Simulation summary

[a mean-field microkinetic model on rev-vdW-DF2 (worse than guessing on published processes)] thermal MoSi2 ALD (MoF6 → SiH3CH3) on the Si-terminated (10-11) face of hexagonal-phase MoSi2, doses: 10 Pa for 2 s then 100 Pa for 10 s, with 5 s purges (remark: this model missed its lab check; some by-products' volatility is assumed; saturation is unsure, as dense layers rebuild the surface; self-limited growth, off the film's composition, with solid C favoured): net growth per cycle (GPC) of Mo at 200 °C = 0.20 atoms/nm², net growth per cycle (GPC) of Si at 200 °C = 0.067 atoms/nm², net growth per cycle (GPC) of Mo at 300 °C = 0.45 atoms/nm², net growth per cycle (GPC) of Si at 300 °C = 0.18 atoms/nm²
[a mean-field microkinetic model on optB88-vdW//rev-vdW-DF2 (worse than guessing on published processes)] thermal ALD of Mo5Si3 on Si-terminated Mo5Si3(110) using Mo(C6H6)2, SiH4 and H2 in sequence, doses: 10 Pa for 2 s then 100 Pa for 10 s then 100 Pa for 10 s, with 5 s purges (remark: this model missed its lab check; the model has no sink for the precursor's carbon, so any that stays limits growth; no growth of Mo5Si3; that may be false, as this functional puts deposition too far uphill; the lack of growth may be false, as a ligand can't leave in the model): net growth per cycle (GPC) of Mo at 100 °C = 0.00 atoms/nm², net growth per cycle (GPC) of Si at 100 °C = 0.00 atoms/nm²
[a mean-field microkinetic model on rev-vdW-DF2 (worse than guessing on published processes)] Cp2MoCl2/SiH(CH3)3 thermal ALD process for Mo on a Mo(110) surface, doses: 10 Pa for 2 s then 100 Pa for 10 s, with 5 s purges (remark: this model missed its lab check; the precursor already loosens a ligand as it lands; the model has no sink for the precursor's carbon, so any that stays limits growth; no growth of Mo, with solid C favoured; that may be false, as this functional puts deposition too far uphill): net growth per cycle (GPC) of Mo at 100 °C = 0.00 atoms/nm², net growth per cycle (GPC) of Mo at 200 °C = 0.00 atoms/nm², net growth per cycle (GPC) of Mo at 300 °C = 0.00 atoms/nm², net growth per cycle (GPC) of Mo at 400 °C = 0.00 atoms/nm²